{"formula": "gas-phase dissociation SiMe2(NCO)⁺ → SiMe2 + NCO⁺", "xc": "ωB97M-V//ωB97X-D3(BJ)", "remark": "not checked against measurements", "D(0 K) [eV]": 9.25}
{"formula": "unimolecular decomposition TiHF₃⁻ → H⁻ + TiF₃ in vacuum", "xc": "ωB97M-V//ωB97X-D3(BJ)", "remark": "not checked against measurements", "D(0 K) [eV]": 3.24}
{"formula": "gas-phase dissociation MoO(acac)⁺ → MoO⁺ + acac", "case": "acac: acetylacetonato", "xc": "ωB97M-V//ωB97X-D3(BJ)", "remark": "not checked against measurements; a ground state's spin is unsure", "D(0 K) [eV]": 6.17}
{"formula": "reaction TaHF₂⁺(g) → TaF₂(g) + H⁺(g)", "xc": "ωB97M-V//ωB97X-D3(BJ)", "remark": "not checked against measurements; a ground state's spin is unsure", "D(0 K) [eV]": 8.58}
{"formula": "unimolecular decomposition MoF₂⁻ → F⁻ + MoF in vacuum", "xc": "ωB97M-V//ωB97X-D3(BJ)", "remark": "not checked against measurements; a ground state's spin is unsure", "D(0 K) [eV]": 3.21}
{"formula": "unimolecular decomposition ZrS₂⁻ → S⁻ + ZrS in vacuum", "xc": "ωB97M-V//ωB97X-D3(BJ)", "remark": "not checked against measurements; a ground state's spin is unsure; spin-contaminated", "D(0 K) [eV]": 5.05}
{"formula": "gas-phase dissociation MgCl(SMe)⁺ → Mg(SMe)⁺ + Cl", "xc": "ωB97M-V//ωB97X-D3(BJ)", "remark": "not checked against measurements", "D(0 K) [eV]": 3.01}
{"formula": "the gas-phase dissociation C5F12⁻ (much stretched) → n-C3F7 + C2F5⁻", "case": "parent molecule: perfluoropentane", "xc": "ωB97M-V//ωB97X-D3(BJ)", "remark": "not checked against measurements", "D(0 K) [eV]": 1.94}
{"formula": "gas-phase dissociation ZrCl4(NCMe)⁺ → ZrCl3(NCMe)⁺ + Cl", "case": "NCMe: acetonitrile", "xc": "ωB97M-V//ωB97X-D3(BJ)", "remark": "not checked against measurements", "D(0 K) [eV]": 0.91}
{"formula": "gas-phase dissociation BH3(py)⁺ → BH2(py) + H⁺", "case": "py: pyridine", "xc": "ωB97M-V//ωB97X-D3(BJ)", "remark": "not checked against measurements", "D(0 K) [eV]": 8.01}
{"formula": "gas-phase dissociation TiCl3(OSiMe3)⁺ → TiCl2(OSiMe3)⁺ (rearranged) + Cl", "xc": "ωB97M-V//ωB97X-D3(BJ)", "remark": "not checked against measurements", "D(0 K) [eV]": 1.87}
{"formula": "the gas-phase dissociation InMe2(AsH3)⁺ → InMe2 + AsH3⁺", "xc": "ωB97M-V//ωB97X-D3(BJ)", "remark": "not checked against measurements", "D(0 K) [eV]": 4.58}
{"formula": "gas-phase dissociation SiH2=NH⁺ → SiHNH⁺ (rearranged) + H", "case": "parent molecule: silanimine", "xc": "ωB97M-V//ωB97X-D3(BJ)", "remark": "not checked against measurements", "D(0 K) [eV]": 0.08}
{"formula": "gas-phase dissociation TaMeCl4⁻ → TaMeCl3⁻ + Cl", "xc": "ωB97M-V//ωB97X-D3(BJ)", "remark": "not checked against measurements; a ground state's spin is unsure", "D(0 K) [eV]": 4.62}
{"formula": "the gas-phase dissociation TaOI⁺ → TaO⁺ + I", "xc": "ωB97M-V//ωB97X-D3(BJ)", "remark": "not checked against measurements; includes a large, rough spin-orbit shift", "D(0 K) [eV]": 3.07}
{"formula": "gas-phase dissociation SiHEt⁻ → SiEt + H⁻", "xc": "ωB97M-V//ωB97X-D3(BJ)", "remark": "not checked against measurements", "D(0 K) [eV]": 3.17}
{"formula": "unimolecular decomposition MoCl₂(CO)₃⁻ → Cl⁻ + MoCl(CO)₃ in vacuum", "xc": "ωB97M-V//ωB97X-D3(BJ)", "remark": "not checked against measurements", "D(0 K) [eV]": 2.64}
{"formula": "gas-phase dissociation YCl2(OMe)⁻ → YCl2⁻ + OCH3", "xc": "ωB97M-V//ωB97X-D3(BJ)", "remark": "not checked against measurements", "D(0 K) [eV]": 4.45}
{"formula": "CO⁺ + Br dissociation pathway of isolated COBr⁺", "xc": "ωB97M-V//ωB97X-D3(BJ)", "remark": "not checked against measurements", "D(0 K) [eV]": 5.73}
{"formula": "gas-phase dissociation SiCpH3⁻ → SiCpH2⁻ (rearranged) + H", "xc": "ωB97M-V//ωB97X-D3(BJ)", "remark": "not checked against measurements; the ion is at best metastable", "D(0 K) [eV]": 1.63}
{"formula": "unimolecular decomposition SnHI⁻ → H⁻ + SnI in vacuum", "xc": "ωB97M-V//ωB97X-D3(BJ)", "remark": "not checked against measurements", "D(0 K) [eV]": 3.30}
{"formula": "gas-phase dissociation MoCl4(PMe3)⁺ → MoCl3(PMe3) + Cl⁺", "xc": "ωB97M-V//ωB97X-D3(BJ)", "remark": "not checked against measurements; a ground state's spin is unsure", "D(0 K) [eV]": 8.11}
{"formula": "unimolecular decomposition GaHF⁻ → F⁻ + GaH in vacuum", "xc": "ωB97M-V//ωB97X-D3(BJ)", "remark": "not checked against measurements", "D(0 K) [eV]": 2.36}
{"formula": "unimolecular decomposition MoCl₅⁻ → Cl⁻ + MoCl₄ in vacuum", "xc": "ωB97M-V//ωB97X-D3(BJ)", "remark": "not checked against measurements", "D(0 K) [eV]": 2.49}
{"formula": "the gas-phase dissociation Ta(NH2)2⁺ → Ta(NH2) + NH2⁺", "xc": "ωB97M-V//ωB97X-D3(BJ)", "remark": "not checked against measurements; a ground state's spin is unsure", "D(0 K) [eV]": 8.99}
{"formula": "Cl atom loss from the rearranged gas-phase CoFCl₂⁺ ion to give CoFCl⁺", "xc": "ωB97M-V//ωB97X-D3(BJ)", "remark": "not checked against measurements", "D(0 K) [eV]": 2.02}
{"formula": "gas-phase dissociation NbEtF4⁻ → NbF4⁻ + C2H5", "xc": "ωB97M-V//ωB97X-D3(BJ)", "remark": "not checked against measurements", "D(0 K) [eV]": 2.22}
{"formula": "unimolecular decomposition AlClBr₂⁻ → Cl⁻ + AlBr₂ in vacuum", "xc": "ωB97M-V//ωB97X-D3(BJ)", "remark": "not checked against measurements", "D(0 K) [eV]": 2.73}
{"formula": "gas-phase dissociation CF3COMe⁻ → CF3⁻ + CH3CO", "case": "parent molecule: 1,1,1-trifluoroacetone", "xc": "ωB97M-V//ωB97X-D3(BJ)", "remark": "not checked against measurements", "D(0 K) [eV]": 1.98}
{"formula": "cleavage of an isolated Rh(N₂)⁺ ion into N₂⁺ and a neutral rhodium atom", "xc": "ωB97M-V//ωB97X-D3(BJ)", "remark": "not checked against measurements; unsure, as CCSD(T) disagrees; a ground state's spin is unsure; an atom's spin-orbit lowering may be too small", "D(0 K) [eV]": 9.72}
{"formula": "GeF₂⁺ + H dissociation pathway of isolated GeHF₂⁺", "xc": "ωB97M-V//ωB97X-D3(BJ)", "remark": "not checked against measurements", "D(0 K) [eV]": 3.50}
{"formula": "unimolecular decomposition GaBrI⁻ → Br⁻ + GaI in vacuum", "xc": "ωB97M-V//ωB97X-D3(BJ)", "remark": "not checked against measurements", "D(0 K) [eV]": 1.51}